[r2SCAN+rVV10] amorphous Si3N4 with NH2 and NH surface densities of 4.3 and 4.3 nm⁻², etch step (*N)2SiF2 + H2O(g) → (*N)SiF2(OH) + *NH (H2O breaking the Si-N back bond; once the site has reacted with 1 HF), at the Si that starts bonded to F at 1.59, F at 1.61, N at 1.73 and N at 1.75 Å, whose 1.73 Å bond breaks, 1.16 nm² cell (remark: one patch of a glass that a learned potential made; one site of one small amorphous model; the surface is metastable, as it has a lower form): slab HOMO energy vs. vacuum before the reaction step = -4.90 eV, pre-reaction lowest unoccupied energy level of the slab with respect to vacuum = -0.87 eV, change in surface-normal dipole per cell at the TS vs. the pre-reaction surface (outward positive) = 0.02 e Å, Hirshfeld partial charge on the reacting silicon in the transition state = 0.50 e